DFT results

Task: estimate the LDA on r²SCAN+rVV10 geometries result for a shorted capacitor of tetragonal (P4mm) BaTiO3 (001) between VN(001) electrodes (16 cation planes thick, ending in TiO2 below and BaO above, rock-salt VN strained to fit the film, abrupt single-domain model) (remark: not checked against measurements; carriers spilled into the film in r2SCAN+rVV10, so barriers and fields reflect a pinned band edge, not the interface).
Answer: difference in average electron barrier height of the two interfaces (polarization up minus down) 0.14 eV

Q: What does DFT-r2SCAN give for an O atom (bonded to 3 In; 3.62 Å from the defect) at an O vacancy (charge +2; the missing O was bonded to 2 In and 2 Zn; nearest metals In at 2.1 Å, Zn at 2.2 Å, In at 2.6 Å, Zn at 2.8 Å and In at 3.4 Å) in amorphous InGaZnO_x (In/Ga/Zn molar ratio 5/1/3) (remark: not checked against measurements; a learned potential made the glass; without the cell's charged background, about 0.2 eV higher per unit of positive charge; with the core hole its sign may differ)?
A: The O 1s BE shift (initial state only) vs. mean O BE of the defect-free film is 0.05 eV and the initial-state oxygen 1s core-electron binding energy minus that of the same atom without the defect is 0.28 eV.

Task: estimate the r²SCAN+rVV10 result for the reaction N-H* + In(NMe2)3 → N-In(NMe2)2* + HNMe2 (first ligand exchange) on β-Si3N4(0001) with respective NH2 and NH surface densities of 6.0 and 6.0 nm⁻² (simulation box cross-sectional area: 1.50 nm2) (remark: charges from the smooth valence density).
Answer: transition-state Bader charge of the reacting hydrogen atom 0.48 e and transition-state Bader charge of the reacting indium atom 1.61 e

Task: estimate the one-shot HSE06 on r²SCAN+rVV10 orbitals and geometries result for a free-standing (101) slab of tetragonal (P42/nmc) HfO2 with 6 cation layers (indexed to 3.6 Å × 3.6 Å × 5.2 Å, 2 H2O adsorbed on either face, 2 Al for Hf with 1 O vacancy per 45 Å² of cell area, dopants mid-slab) (remark: not checked against measurements; sensitive to the arrangement of H; the k-mesh can miss a band edge).
Answer: ionization energy of the face with the higher pre-doping vacuum level 6.83 eV, IP at the lower-vacuum-level face (pre-doping) 7.72 eV, electron affinity at the face with the higher pre-doping vacuum level 1.74 eV, electron affinity at the face with the lower vacuum level before doping 2.64 eV and calculated energy band gap (counting any surface states) 5.08 eV